Simulation summary

Crystal; Symmetry; Method; ε(0); experiment
chalcopyrite BeGeAs2; -; HSE06; 11.6; -
ZrSi2O6; C2/c; HSE06; 7.2; -
K2V3O8; P4bm; r2SCAN, with HSE06's ε∞; 8.5; -
Cu2NiSiO5; C2/m; r2SCAN+U, with HSE06's ε∞; 7.7; -
normal spinel MgAl2O4; -; r2SCAN; 7.9; static permittivity = 8.2 (spinel, ceramic, at 1 kHz)
Bi2Ga4O9; Pbam; r2SCANh; 17.5; -
La4Ga2O9; P21/c; HSE06; 16.1; -
GeSi2O6; C2/c; r2SCAN; 4.3; -
GdBO3; C2/c; r2SCAN, with HSE06's ε∞; 12.0; -
Zn2SnGeP4; I-4; r2SCANh; 11.7; -
Sc3GaO6; R-3; r2SCAN; 13.9; -
YAgS2; R3m; HSE06+D3; 16.8; -
Sc3Ga5O12; Ia-3d; HSE06+D3; 18.7; -
ScB3O6; C2; r2SCANh; 6.6; -
scheelite-type SrMoO4; -; r2SCANh; 9.1; static permittivity = 9.49 (ceramic, microwave frequency)
AgZn2BO4; Pc; r2SCANh; 9.3; -
Pb2Ti3O8; C2/m; r2SCAN+rVV10; 52.4; -
epsilon-VO(PO4); Cc; r2SCAN; 12.2; -
Rb2HgSnTe4; I-42m; HSEsol; 10.6; -
LaCuW2O8; P-1; HSE06; 15.1; -
SrW2O6; C2/m; HSE06; 12.6; -
MgMn2SnO6; R3; r2SCAN, with HSE06's ε∞; 16.7; -
CaNb2O4; Pbcm; PBE0; 11.7; -
BaMgO2; P3121; r2SCAN; 12.2; -